Simulation summary

Within DFT (PBEsol), a free-standing 2D crystal of In6Ga2Se3S5 is found to have a ΔE_mix vs. isostructural 2D In3GaSe4 and 2D In3GaS4 of -1.955 meV per atom.